Within r2SCAN on r2SCAN+rVV10 geometries, an N atom (in NH; bonded to H, and to N of the surface; accepting an H bond from N) of reacted atomic N (turned into NH (with H from the slab, on N)) on β-Si3N4 (0001) facet functionalized with NH2 at 6.0/nm² and NH at 6.0/nm² (at a coverage of 0.67/nm²) (remark: other products may be lower; less sure, as electrons probably drifted into a level that the hole pulls down) is found to have a Bader charge on N in the core-hole state, including the charge of the hole of -0.71 e, a local spin moment m_s(N) with the core hole present of 0.13 μ_B and a Bader electrons gained by the adsorbate upon core-hole creation (overestimates the charge transfer) of 0.91.
The reaction 1/2 Cl2(g) → Cl(surface) on initially bare Rh(100), after adsorbing 3.5 Cl per nm² (1.15 nm² cell) was studied in rev-vdW-DF2//r2SCAN+rVV10 (remark: r2SCAN+rVV10 missed its lab check), where its average reaction energy from zero to this coverage equals -2.37 eV and its mean energy change of the reaction on going from 0.9 nm⁻² to this coverage equals -2.35 eV.
The reaction CuCl(py)* + pyridine(g) → CuCl(py)2* (py = pyridine) at a top Cu atom (originally bonded to 1 O) on clean Cu2O(111) surface (surface area of 1.24 nm² per cell) was studied in HSE06-D3(BJ)//r2SCAN+rVV10 (remark: not checked against measurements; another spin state is close in energy; crowded by its periodic images; its electronic state is in doubt), where its ligand uptake energy (negative = exothermic) equals -1.31 eV.
Within PW6B95-D3(BJ)//ωB97X-D3(BJ), the gas-phase oxidative addition RuCl2(CO)2 + SiH2Cl2 → RuH(SiHCl2)Cl2(CO)2 (remark: the same calculation in ωB97M-V missed its lab check on transition metals' reaction enthalpies; a species has a lower, rearranged form; a species has a lower isomer) is found to have a H(products) − H(reactants) at 298 K of -36.1 kJ/mol.
O on C's site next to a vacancy of C in C [Fd-3m] (net spin 3 μB at charge -1 and 2 μB at charge -2) was studied in HISS (remark: the spin is unsure; a lower electronic state was found; such barriers missed their lab check, and real ones can be far lower), where its classical e⁻ capture barrier (CCD curve crossing, q_initial = -1) equals 0.08 eV and its activation barrier for capture of an electron at charge -1, Marcus model equals 0.07 eV.
A C atom (bonded to 2 H, C and Si) of intact adsorbed (3-aminopropyl)triethoxysilane on a-Al2O3 functionalized with OH at 7.2 groups/nm² (at a coverage of 0.45/nm²) was studied in PBEsol ΔSCF on r2SCAN+rVV10 geometries (remark: not checked against measurements; one small patch, and a learned potential made the glass; the surface is metastable, as it has a lower form), where its core-level C 1s binding-energy shift (relative to C bonded to 2 H, C and Si in gaseous APTES) equals 0.00 eV.
The recoil ejection of Ti from the surface of F-modified TiN(100) (N → 3 F, 1.4 per nm²), initially bare (surface-normal outward recoil, Ti with 4 Ti-N / 1 Ti-F bonds to the surface, 2.04 Å below the topmost atom, lateral cell 0.71 nm², 0 K) was studied in r2SCAN, where its mean Ti-N bond length between it and the substrate before the kick equals 2.04 Å, its Ti–F distance (bond to the surface, before recoil) equals 2.30 Å, its Bader partial charge on the recoil titanium atom before it is kicked equals 1.74 e, its avg. Bader charge (bonded F neighbors, pre-kick) equals -0.86 e and its avg. Bader charge (bonded N neighbors, pre-kick) equals -1.72 e.
SiH2(NHtBu)2 adsorbed on bare Pt(111) (coverage 0.60 per nm², reacted: split into SiC8H20N2 (on Pt) and 2 × H (on Pt), 2 Si-H bonds opened) was studied in rev-vdW-DF2 (remark: the same calculation in r2SCAN+rVV10 missed its lab check; other products may be lower), where its reactive adsorption energy from the gas (negative if exothermic) equals -4.17 eV.
Within HISS, a complex of a missing In atom and Zn on the In site in c-In2O3 (6-fold O-coordinated In site (mean distance 2.18 Å) and 6-fold O-coordinated In site (mean distance 2.19 Å), total magnetic moment 0 μB for q = -2 and 1 μB for q = -3, metastable configuration for q = -2) (remark: one charge is never the lowest (negative U); a lower electronic state was found; the pair isn't bound at some charges; one vibration describes it poorly; from an extrapolated curve; such values missed their lab check) is found to have a S_HR in charge state -3, from the geometry of charge state -2 of 140.
Within LDA, a 5-layer stack of H-MoTe2 in AbA BcB CaC BcB CaC stacking (registry given bottom first, anions in caps) (remark: not checked against measurements) is found to have a lattice constant a (taken from the isolated layer and kept fixed) of 3.465 Å, an electrostatic potential offset between vacuum plateaus (top minus bottom) of -139.8 mV and an out-of-plane polarization P_2D (positive upward) of -1.238 pC/m.
the reaction Ir(EtCp)(chd)* → Ir(cyclo[C(CHCH3)CHCHCHCH])(chd)* + H* on Ir(211) precovered with 5.5 H per nm² (1.82 nm² cell, chd: 1,3-cyclohexadiene) was studied in optB88-vdW//rev-vdW-DF2 (remark: the same calculation in rev-vdW-DF2 missed its lab check on clean surfaces' barriers), where its transition-state level on the energy profile, with the gas-phase reactant as zero equals -2.57 eV.
The reaction OH* + aniline → NHPh* + H2O (surface group's replacement) on OH-covered a-InGaZnO4 with 6.9 OH sites per nm² (in-plane supercell area of 1.16 nm²) was studied in r2SCAN+rVV10 (remark: one patch of a glass that a learned potential made; other bonds change too), where its slab HOMO energy vs. vacuum after reaction (any gas-phase product removed) equals -4.95 eV, its energy of the slab's lowest unoccupied state relative to the vacuum level after reaction and removal of any gas-phase product equals -3.79 eV and its Δμ_z per cell (z outward, surface after the step minus surface before, any gaseous product removed) equals 0.14 e Å.